DFT results

At the optB88-vdW//rev-vdW-DF2 level, CH3OH* dissociation to CH2OH* + H* on F/Ir(211) with 12.8 F atoms/nm² (surface cell area 1.09 nm²) (remark: the same calculation in rev-vdW-DF2 missed its lab check on clean surfaces' barriers; any barrier to entering the layer is left out) shows a transition-state level on the energy profile, with the gas-phase reactant as zero of -0.93 eV. According to RPBE//rev-vdW-DF2, the elementary step (CH3)2NNH2* → CH3N(CH2)NH2* + H* on the Ru(0001) surface precovered by 3.1 Me-amd nm⁻² (1.59 nm² cell, Me-amd: N,N'-dimethylacetamidinate) (remark: any barrier to entering the layer is left out) has a transition-state level on the energy profile, with the gas-phase reactant as zero of 2.43 eV. According to RPBE//rev-vdW-DF2, the reaction Rh(Me-amd)(CO)2* → Rh(CH3NC(CH3)NCH2)(CO)2* + H* on Rh(111) precovered with 7.6 CO per nm² (1.57 nm² cell, Me-amd: N,N'-dimethylacetamidinate) (remark: any barrier to entering the layer is left out; the top lies below the separated reactants or products) has a transition-state level on the energy profile, with the gas-phase reactant as zero of 1.25 eV. At the RPBE//rev-vdW-DF2 level, the conversion of adsorbed 1,3-cyclohexadiene into cyclo[CH2CHCHCHCHCH]* and H* on Mo(110) precovered with 1.8 CH2CHCHCH2/nm² (1.12 nm² cell, chd: 1,3-cyclohexadiene) (remark: the layer has a lower arrangement that the search missed; any barrier to entering the layer is left out) shows a transition-state level on the energy profile, with the gas-phase reactant as zero of -0.35 eV. At the optB88-vdW//rev-vdW-DF2 level, the surface reaction AlH(CH3)2_ad → Al(CH3)2_ad + H_ad on Al-terminated RuAl(100) in the presence of 22.3 coadsorbed Ru per nm² (surface cell area 1.07 nm²) (remark: the same calculation in rev-vdW-DF2 missed its lab check on clean surfaces' barriers; the layer has a lower arrangement that the search missed; the program warned about an electronic state; the layer is metastable; the top lies below the separated reactants or products) shows a transition-state level on the energy profile, with the gas-phase reactant as zero of -4.05 eV and a change in transition-state energy from the clean surface, with both energies relative to the gas of -3.12 eV. At the RPBE//rev-vdW-DF2 level, the decomposition of WCl6* to WCl5* + Cl* over silicon-terminated tetragonal WSi2(112) with preadsorbed tungsten (18.5 atoms/nm²) (surface cell area 1.24 nm²) (remark: the layer is metastable; only an estimate, as no saddle converged) shows a transition-state level on the energy profile, with the gas-phase reactant as zero of -3.96 eV. According to RPBE//rev-vdW-DF2, the reaction SiH2Cl2* → SiH2Cl* + Cl* on Ni/Si-terminated NiSi(111) precovered with 6.9 Cl per nm² (1.16 nm² cell) has a transition-state level on the energy profile, with the gas-phase reactant as zero of 2.39 eV.